formula, symmetry, theory, result
CaLuCuS3, "P21/m, #11", HSEsol, calculated E_g^dir 1.59 eV; mass density 5.16 g cm⁻³; decomposition energy (negative if stable) 10 meV per atom
Ca2YTaO6, P21/c, HSE, calculated E_g^dir 5.77 eV; mass density 5.67 g cm⁻³; decomposition energy (negative if stable) 3 meV per atom
RbCrF4, "P4/mbm, #127", r2SCAN+U+rVV10, calculated E_g^dir 3.25 eV
Mg2GeTeBr4, "R-3m, #166", HSE, calculated E_g^dir 1.14 eV